First-principles data

At the r2SCAN+rVV10 level, a surface Si atom (bonded to 3 Si, and to Si of the adsorbate; 1.1 Å below the adsorbate-free surface's top heavy atom) beside reacted SiCl2 (inserted into a surface Si-Si bond) on H–Si(100)(2×1) with one Si–H bond per dimer atom (coverage 0.85 × 10¹⁴ cm⁻²) (remark: other products may be lower) shows a shortest bond length Si-Si of 2.33 Å, a longest bond length Si-Si of 2.38 Å and a bond length Si-Si (to the adsorbate) of 2.36 Å.